{"compound": "GeSb2Se2Te2", "space_group": "R3m", "method": "DFT (LDA)", "formation energy per atom [eV/atom]": -0.13}
{"compound": "ZnBe2", "space_group": "C2/c", "method": "DFT-PBEsol", "formation energy per atom [eV/atom]": 0.13}
{"compound": "InTe (indium monotelluride)", "space_group": "P6_3/mmc", "system": "two-dimensional (2D) nanosheet, 1 layer thick", "method": "PBE+D2", "remark": "doubtful: it includes the strain energy of another functional's geometry", "formation energy per atom [eV/atom]": 0.01}
{"compound": "Ba6N2BiAs", "space_group": "Fm-3m", "method": "DFT (LDA)", "remark": "doubtful: it includes the strain energy of another functional's geometry", "formation energy per atom [eV/atom]": -1.06}
{"compound": "ilmenite-type zinc metastannate", "space_group": "R-3", "method": "DFT (LDA)", "remark": "doubtful: it includes the strain energy of another functional's geometry", "formation energy per atom [eV/atom]": -1.88}
{"compound": "SnGe2O6", "space_group": "C2/c", "method": "revTPSS", "formation energy per atom [eV/atom]": -1.63}
{"compound": "CuPt-ordered GaP0.5As0.5", "method": "WC", "remark": "doubtful: it includes the strain energy of another functional's geometry", "formation energy per atom [eV/atom]": -0.34}
{"compound": "NaSbTe2", "space_group": "R-3m", "method": "MS2", "remark": "doubtful: it includes the strain energy of another functional's geometry", "formation energy per atom [eV/atom]": -0.46}